First-principles data

## Er4RhIn (F-43m)
DFT-r2SCAN results
electrons per atom (filled shells, In 5p): 2.4
band centre from the Fermi level (filled shells, In 5p): -2.29 eV

## C₉H₅ClN₂O₂ (No. 2)
r2SCAN+rVV10 results
electrons per atom (filled shells, C 2p): 2.5
band centre from the valence band top (filled shells, C 2p): -5.91 eV
electrons per atom (filled shells, H 1s): 0.6
band centre from the valence band top (filled shells, H 1s): -6.36 eV
electrons per atom (filled shells, O 2p): 4.1
band centre from the valence band top (filled shells, O 2p): -5.65 eV

## intermetallic MgV₂Rh₃ (No. 123)
DFT-r2SCAN results
electrons per atom (filled shells, V 3d): 3.7
band centre from the Fermi level (filled shells, V 3d): -2.38 eV
electrons per atom (filled shells, Rh 4d): 8.4
band centre from the Fermi level (filled shells, Rh 4d): -3.10 eV

## ZnGa2Te3S (P1)
r2SCAN+rVV10 results
electrons per atom (filled shells, Zn 3d): 10
band centre from the valence band top (filled shells, Zn 3d): -6.92 eV
electrons per atom (filled shells, Ga 4s): 1.1
band centre from the valence band top (filled shells, Ga 4s): -7.18 eV
electrons per atom (filled shells, Ga 4p): 1.9
electrons per atom (filled shells, Te 5s): 1.7

## intermetallic FeNi₂Ga₃ (No. 123)
DFT-r2SCAN results
electrons per atom (filled shells, Fe 3d): 6.8
band centre from the Fermi level (filled shells, Fe 3d): -2.78 eV
electrons per atom (filled shells, Ni 3d): 8.9
band centre from the Fermi level (filled shells, Ni 3d): -2.23 eV
electrons per atom (filled shells, Ga 4s): 1.1
band centre from the Fermi level (filled shells, Ga 4s): -7.85 eV

## intermetallic Ca₂LaAg₃ (No. 65)
DFT-r2SCAN results
electrons per atom (filled shells, La 5d): 2.6
band centre from the Fermi level (filled shells, La 5d): -1.70 eV
electrons per atom (filled shells, La 4f): 0.1
band centre from the Fermi level (filled shells, La 4f): -1.74 eV
electrons per atom (filled shells, Ag 4d): 9.8
band centre from the Fermi level (filled shells, Ag 4d): -5.05 eV

## Fe₃Nb(PO₄)₆ (No. 146)
r2SCAN+U results
electrons per atom (filled shells, O 2p): 5.0
band centre from the Fermi level (filled shells, O 2p): -2.90 eV

## barium gold indium antimonide Ba₂Au₄In₃Sb (No. 115)
DFT-r2SCAN results
electrons per atom (filled shells, In 5p): 2.4
band centre from the Fermi level (filled shells, In 5p): -2.78 eV
electrons per atom (filled shells, Sb 5s): 1.8
band centre from the Fermi level (filled shells, Sb 5s): -9.43 eV
electrons per atom (filled shells, Sb 5p): 3.8
band centre from the Fermi level (filled shells, Sb 5p): -3.16 eV

## Ag6AuSb (P-1)
DFT-r2SCAN results
electrons per atom (filled shells, Sb 5p): 3.9
band centre from the Fermi level (filled shells, Sb 5p): -3.44 eV

## FeTiSbO₆ (No. 163)
r2SCAN+U results
electrons per atom (filled shells, Sb 5p): 1.0
band centre from the valence band top (filled shells, Sb 5p): -4.63 eV
electrons per atom (filled shells, O 2p): 5.0
band centre from the valence band top (filled shells, O 2p): -2.47 eV

## calcium lanthanum yttrium sulfide Ca₂LaYS₄ (No. 10)
DFT-r2SCAN results
electrons per atom (filled shells, La 5d): 2.2
electrons per atom (filled shells, La 4f): 0.2
band centre from the Fermi level (filled shells, La 4f): -3.23 eV
electrons per atom (filled shells, Y 4d): 2.0
electrons per atom (filled shells, S 3p): 5.0
band centre from the Fermi level (filled shells, S 3p): -4.79 eV

## Ba₃ScB₉O₁₈ (No. 176)
DFT-r2SCAN results
electrons per atom (filled shells, Ba 5p): 5.9
band centre from the valence band top (filled shells, Ba 5p): -9.97 eV
electrons per atom (filled shells, Sc 3d): 1.1
band centre from the valence band top (filled shells, Sc 3d): -2.57 eV
electrons per atom (filled shells, B 2p): 1.1
band centre from the valence band top (filled shells, B 2p): -4.83 eV

## intermetallic LaSc₄Ga₅ (No. 123)
DFT-r2SCAN results
electrons per atom (filled shells, La 5d): 2.3
band centre from the Fermi level (filled shells, La 5d): -2.05 eV
electrons per atom (filled shells, La 4f): 0.2
band centre from the Fermi level (filled shells, La 4f): -1.09 eV
electrons per atom (filled shells, Sc 3d): 1.9
band centre from the Fermi level (filled shells, Sc 3d): -1.95 eV

## intermetallic TaNi₆Zn (No. 123)
DFT-r2SCAN results
electrons per atom (filled shells, Ta 5d): 4.1
band centre from the Fermi level (filled shells, Ta 5d): -3.54 eV
electrons per atom (filled shells, Ni 3d): 8.9
band centre from the Fermi level (filled shells, Ni 3d): -2.00 eV
electrons per atom (filled shells, Zn 3d): 10
band centre from the Fermi level (filled shells, Zn 3d): -7.23 eV

## TlMnSeF₂ (No. 123)
DFT-r2SCAN results
electrons per atom (filled shells, Se 4p): 4.5
band centre from the Fermi level (filled shells, Se 4p): -3.06 eV
electrons per atom (filled shells, F 2p): 5.7
band centre from the Fermi level (filled shells, F 2p): -5.30 eV

## GeSi (C2/m)
DFT-r2SCAN results
electrons per atom (filled shells, Ge 4s): 1.3
band centre from the valence band top (filled shells, Ge 4s): -9.06 eV
electrons per atom (filled shells, Ge 4p): 2.8
band centre from the valence band top (filled shells, Ge 4p): -3.40 eV
electrons per atom (filled shells, Si 3p): 2.7
band centre from the valence band top (filled shells, Si 3p): -3.51 eV

## intermetallic FeNi₁₂In₃ (No. 123)
DFT-r2SCAN results
electrons per atom (filled shells, Ni 3d): 8.9
band centre from the Fermi level (filled shells, Ni 3d): -1.92 eV
electrons per atom (filled shells, Fe 3d): 6.6
band centre from the Fermi level (filled shells, Fe 3d): -3.61 eV
electrons per atom (filled shells, In 5s): 1.3
band centre from the Fermi level (filled shells, In 5s): -6.73 eV

## TiSe (Pnma)
DFT-r2SCAN results
electrons per atom (filled shells, Ti 3d): 3.0
band centre from the Fermi level (filled shells, Ti 3d): -2.06 eV
electrons per atom (filled shells, Se 4p): 4.6
band centre from the Fermi level (filled shells, Se 4p): -4.77 eV

## intermetallic Ti₂IrPd (No. 225)
DFT-r2SCAN results
electrons per atom (filled shells, Ti 3d): 2.8
band centre from the Fermi level (filled shells, Ti 3d): -2.69 eV
electrons per atom (filled shells, Ir 5d): 8.0
band centre from the Fermi level (filled shells, Ir 5d): -3.80 eV
electrons per atom (filled shells, Pd 4d): 9.2
band centre from the Fermi level (filled shells, Pd 4d): -4.11 eV

## C₇H₅Br₂NS (No. 14)
r2SCAN+rVV10 results
electrons per atom (filled shells, C 2p): 2.7
band centre from the valence band top (filled shells, C 2p): -5.24 eV
electrons per atom (filled shells, H 1s): 0.6
band centre from the valence band top (filled shells, H 1s): -6.39 eV
electrons per atom (filled shells, N 2p): 3.6
band centre from the valence band top (filled shells, N 2p): -6.60 eV

## CsKGeSe2S (C2/m)
r2SCAN+rVV10 results
electrons per atom (filled shells, Cs 5p): 6.0
band centre from the valence band top (filled shells, Cs 5p): -7.62 eV
electrons per atom (filled shells, K 3p): 6.0
band centre from the valence band top (filled shells, K 3p): -13.08 eV
electrons per atom (filled shells, Ge 4s): 1.2
band centre from the valence band top (filled shells, Ge 4s): -9.36 eV

## intermetallic Hf₃Mn₂Co₇ (No. 166)
DFT-r2SCAN results
electrons per atom (filled shells, Hf 5d): 3.2
band centre from the Fermi level (filled shells, Hf 5d): -2.73 eV
electrons per atom (filled shells, Mn 3d): 5.8
band centre from the Fermi level (filled shells, Mn 3d): -2.41 eV
electrons per atom (filled shells, Co 3d): 7.8
band centre from the Fermi level (filled shells, Co 3d): -2.61 eV

## strontium manganese chloride SrMn₅Cl₁₂ (No. 12)
r2SCAN+U+rVV10 results
electrons per atom (filled shells, Mn 3d): 5.2
band centre from the valence band top (filled shells, Mn 3d): -2.86 eV
electrons per atom (filled shells, Cl 3p): 5.6
band centre from the valence band top (filled shells, Cl 3p): -2.49 eV

## NaTiO(AsO4) (P21/c)
DFT-r2SCAN results
electrons per atom (filled shells, O 2p): 5.0
band centre from the valence band top (filled shells, O 2p): -2.06 eV

## MgMn2I6 (C2/m)
r2SCAN+U+rVV10 results
electrons per atom (filled shells, Mn 3d): 5.2
band centre from the valence band top (filled shells, Mn 3d): -3.87 eV
electrons per atom (filled shells, I 5p): 5.6
band centre from the valence band top (filled shells, I 5p): -1.95 eV

## C20H28N8Na2NiO6 (P-1)
r2SCAN+rVV10 results
electrons per atom (filled shells, Ni 3d): 8.2
band centre from the valence band top (filled shells, Ni 3d): -1.57 eV
electrons per atom (filled shells, C 2p): 2.6
band centre from the valence band top (filled shells, C 2p): -5.67 eV
electrons per atom (filled shells, O 2p): 4.7
band centre from the valence band top (filled shells, O 2p): -4.33 eV

## intermetallic La₂MgCo₂ (No. 127)
DFT-r2SCAN results
electrons per atom (filled shells, La 5d): 2.6
band centre from the Fermi level (filled shells, La 5d): -1.75 eV
electrons per atom (filled shells, La 4f): 0.2
band centre from the Fermi level (filled shells, La 4f): -1.19 eV
electrons per atom (filled shells, Co 3d): 7.8
band centre from the Fermi level (filled shells, Co 3d): -2.00 eV

## orthorhombic antiperovskite Ca₃PN
DFT-r2SCAN results
electrons per atom (filled shells, P 3p): 4.9
band centre from the valence band top (filled shells, P 3p): -1.55 eV
electrons per atom (filled shells, N 2p): 4.9
band centre from the valence band top (filled shells, N 2p): -1.12 eV

## NiCoP4O12 (C2/c)
r2SCAN+U results
electrons per atom (filled shells, O 2p): 5.0
band centre from the valence band top (filled shells, O 2p): -3.85 eV

## Sr₂Fe₂Si₂C (No. 12)
DFT-r2SCAN results
electrons per atom (filled shells, Fe 3d): 6.9
band centre from the Fermi level (filled shells, Fe 3d): -2.19 eV
electrons per atom (filled shells, Si 3p): 3.3
band centre from the Fermi level (filled shells, Si 3p): -2.48 eV
electrons per atom (filled shells, C 2p): 3.4
band centre from the Fermi level (filled shells, C 2p): -3.15 eV

## intermetallic Yb₂Ag₇ (No. 63)
DFT-r2SCAN results
electrons per atom (filled shells, Yb 5d): 1.9
band centre from the Fermi level (filled shells, Yb 5d): -2.96 eV
electrons per atom (filled shells, Yb 4f): 13.8
band centre from the Fermi level (filled shells, Yb 4f): -0.26 eV
electrons per atom (filled shells, Ag 4d): 9.8
band centre from the Fermi level (filled shells, Ag 4d): -5.03 eV

## intermetallic La₄ScZn₅ (No. 123)
DFT-r2SCAN results
electrons per atom (filled shells, Zn 3d): 9.9
band centre from the Fermi level (filled shells, Zn 3d): -7.22 eV